- B2 cobalt aluminide: GGA-PBE (remark: doubtful) ⟨vF⟩ 2.914 10⁵ m/s
- rhombohedral GaInNAs (space group R3m): DFT-LDA (remark: doubtful) ⟨vF⟩ 3.788 10⁵ m/s